First-principles data

formula	system	functional	remark	IR intensity per cell with the field normal to the surface [km/mol]
α-cristobalite SiO2(101) with 4.9 single silanols per nm²	band of the bend of OH bonded to Si (mixed with the Si-O stretch of OH bonded to Si; bend of OH bonded to Hf and Si; the higher in wavenumber of 2 such; one mode per cell) at the reacting site after the step Hf-O-H* + AlMe3 → Hf-O-AlMe2* + CH4 (earlier: HfCl4 binds at O-H and loses Cl as HCl, then H2O replaces the grafted group's Cl with OH, releasing HCl (three times)), 1.6 nm² cell	r2SCAN+rVV10	not checked against measurements; the product may have lower forms	0.7